Calculated properties

compound	symmetry	system	theory	remark	electron affinity [eV]	lab value
CrSiTe3	-	sheet	r²SCAN	-	4.49	-
Au₂O₃	No. 43	(010) facet, 6.5 Å slab	GGA-PBEsol	-	6.09	-
Zr₃Cl₄F₂	-	2D sheet	GGA-PBEsol	-	2.93	-
cubic SrF₂	No. 225	(111) facet, 16.9 Å slab	HSE06@PBE	-	1.12	-
NaH	Fm-3m	(110) surface, 5.1 Å film	revPBE	-	1.45	-
Bi₂SeTe₂	No. 160	2D sheet, 3 ML	HSE06@PBE	doubtful	5.26	-
GaAlPSb	No. 156	(112̄0) facet, 16.4 Å slab	GGA-PBEsol	-	4.20	-
tetragonal SrTiO₃	No. 140	(100) facet, 8.2 Å slab	GGA-PBE	doubtful: the cells may differ in a second way, such as a distortion that only some of them made, so their differences needn't come from the stated change	3.67	SrTiO3 (Pm-3m): electron affinity 3.9 eV
ordered Mg₀.₅Zn₀.₅Se	-	(112̄0) thin film, film thickness ~8 Å	PBE+U	-	3.56	-
CdScInO₄	No. 160	(112̄0) facet, 8.7 Å slab	HSE06+D3(BJ)	-	3.54	-
rock-salt BaTe	-	(110) facet, 7.4 Å slab	HSE	-	2.42	BaTe (cubic, Fm-3m): electron affinity 1.43 eV (298 K)
β-cristobalite SiO₂	No. 122	(110) facet, 8.8 Å slab	GGA-PBEsol	-	4.47	SiO2 (amorphous): electron affinity 0.9 eV (300 K, approximate)
Cs₂SnI₆	No. 225	(111) facet, 7.0 Å slab	PBE+D3	-	5.16	-
InGaAlAs3	P63mc	(10-10) surface, 10.6 Å film	HSE06@PBE	-	3.73	-
GaAl₂Sb₃	No. 156	(112̄0) facet, 8.8 Å slab	GGA-PBE	-	4.00	-
YAlN₂	No. 156	(112̄0) facet, 5.2 Å slab	GGA-PBEsol	-	2.41	-
HfZrO4	-	(001) film, about 7 Å thick ({100} on the underlying tetragonal axes)	GGA-PBE	-	2.07	-
Al₂Si₂O₇	No. 15	(001) facet, 13.2 Å slab	GGA-PBE	-	2.04	-
Y₃C₂I	No. 164	(112̄0) facet, 7.5 Å slab	r²SCAN	-	2.15	-
ordered AlP₀.₆As₀.₄	No. 44	(100) facet, 7.9 Å slab	vdW-DF-cx	-	4.35	-
ordered Sn₀.₅Ge₀.₅O₂	No. 65	(100) facet, 12.9 Å slab	GGA-PBEsol	-	7.20	-
Sn₄GeS₃Te₂	No. 160	(010) facet, 8.3 Å slab	HSE	-	3.58	-
β-NaFeO2-type LiGaS₂	-	(100) facet, 16.4 Å slab	r²SCAN	-	3.38	-
HfSSe	No. 156	2D sheet, 1 layer thick	MS2	doubtful	5.02	-